First-principles data

[r2SCAN meta-GGA] TiRh3Al2 (P4/mmm) (remark: elastically unstable): elastic constant (C11) = 168 GPa, elastic constant (C12) = 267 GPa, elastic constant (C13) = 167 GPa, elastic constant (C33) = 333 GPa, elastic constant (C44) = 96.0 GPa, elastic constant (C66) = 114 GPa
[r2SCAN meta-GGA] MgAg2 (Cmcm): elastic constant (C11) = 106 GPa, elastic constant (C12) = 86.2 GPa, elastic constant (C13) = 53.4 GPa, elastic constant (C22) = 119 GPa, elastic constant (C23) = 40.1 GPa, elastic constant (C33) = 146 GPa
[r²SCAN+rVV10] UY3K4S8 (R-3m, rhombohedral): energy of formation = -2.09 eV/atom
[r2SCAN meta-GGA] NiCoSrSi2 (I-4m2, tetragonal): nearest neighbours (Co–Si) = 2.28 Å, nearest neighbours (Ni–Si) = 2.28 Å, nearest neighbours (Sr–Si) = 3.22 Å
[r²SCAN+U] NpRb2Cs3F9 (P-3m1, trigonal): field gradient Vzz (Rb) = -0.29 ×10²¹ V/m², field gradient's asymmetry (Rb) = 0.00, quadrupole coupling size (Rb) = 0.936 MHz, highest NQR line (Rb) = 0.468 MHz
[r²SCAN+U] Mn7CdO12 (Im-3, cubic): permittivity at 633 nm (ε1) = 2.7, permittivity at 633 nm (ε2) = 2.8
[r2SCAN meta-GGA] La3Rh2Cu2Si4 (Immm): width of hyperbolic range = 0.00 eV, mean interband ε2 from 800 to 2500 nm = 34
[r2SCAN meta-GGA] Ga16Rh7Sc6 (Fm-3m, cubic): permittivity at 633 nm (ε1) = 1.6, permittivity at 633 nm (ε2) = 18
[r2SCAN meta-GGA] Mn5W (F-43m, cubic): interband ε2 (3 eV) = 22, interband ε2 (5 eV) = 11
[r2SCAN meta-GGA] SnNiKS3 (P2_1/m, monoclinic): energy of formation = -0.74 eV/atom
[r2SCAN meta-GGA] δ-ATH: distance to the next valence band = 0.00 eV
[r²SCAN+rVV10] C14H18O10S2 (P-1, triclinic): nearest neighbours (H–O) = 1.01 Å, nearest neighbours (C–H) = 1.08 Å, nearest neighbours (C–O) = 1.22 Å, nearest neighbours (C–C) = 1.39 Å, nearest neighbours (O–S) = 1.54 Å
[r2SCAN meta-GGA] AlWSi (Fdd2, orthorhombic): states at the Fermi level = 0.42 per eV per atom
[r2SCAN meta-GGA] Ru4Cu3O12 (Im-3, cubic), 99Ru nuclear gamma resonance (NGR) spectrum: isomer shift against Ru metal (Ru) = -0.21 mm/s, quadrupole coupling (Ru) = -0.04 mm/s
[r2SCAN meta-GGA] ordered Mg3In0.8Al0.2 (P4/mmm, tetragonal): unscreened plasma energy of free electrons = 7.52 eV, least unscreened plasma energy over polarisations = 7.31 eV, lowest plasmon = 11.52 eV, plasmonic quality −ε1/ε2 at 633 nm = 1.7, sunlight absorbed by an opaque piece = 16 %, daylight through a 10 nm film = 19 %
[r²SCAN+rVV10] C16H12CdN10O6 (P-1, triclinic): field gradient Vzz (Cd) = 6.15 ×10²¹ V/m², field gradient's asymmetry (Cd) = 0.36
[r2SCAN meta-GGA] Zn8AuCa3 (R3m, rhombohedral): absorption of a small sphere in water (400 to 700 nm) = 14 μm²/μm³, absorption of a small sphere in water (700 to 1350 nm) = 3.2 μm²/μm³
[r2SCAN meta-GGA] fluorite-type scandium(II) hydride: interband ε2 (3 eV) = 9.7, interband ε2 (5 eV) = 4.8
[r2SCAN meta-GGA] CuMn3Cr8S16 (R3m): net moment = 1.36 μB/atom
[r2SCAN meta-GGA] CuLaRbO3 (C2/m, monoclinic): electron density of states mass = 7.4 m_e, effective density of conduction states at 300 K = 5.1e+20 per cm³, distance to the next conduction band of its spin = 0.00 eV, hole mass = 0.84 m_e, hole density of states mass = 6.0 m_e, effective density of valence states at 300 K = 3.7e+20 per cm³
[r2SCAN meta-GGA] AgScLa (P4/nmm, tetragonal): interband ε2 (3 eV) = 9.1, interband ε2 (5 eV) = 3.5
[r²SCAN+rVV10] gold diantimonide (Pnnm, orthorhombic): interband ε2 (0.5 eV) = 26, interband ε2 (0.75 eV) = 23, interband ε2 (1 eV) = 31, interband ε2 (1.25 eV) = 30, interband ε2 (1.5 eV) = 35, interband ε2 (2 eV) = 33
[r2SCAN meta-GGA] Zn2LaSb2 (Cmcm, orthorhombic): electrons per atom (filled shells, La 5d) = 2.3, band centre from the Fermi level (filled shells, La 5d) = -2.84 eV, electrons per atom (filled shells, La 4f) = 0.2, band centre from the Fermi level (filled shells, La 4f) = -1.65 eV, electrons per atom (filled shells, Zn 3d) = 10, band centre from the Fermi level (filled shells, Zn 3d) = -7.88 eV
[r2SCAN meta-GGA] FeSi2 (Fm-3m): states at the Fermi level = 0.76 per eV per atom